[DFT (PBE)] GeSiS₂O₂ (space group C2, no. 5) (remark: doubtful: the cell and its end members may not have kept one structure): energy of mixing from GeSiO4 and GeSiS4 in the I-4 structure = 64.62 meV/atom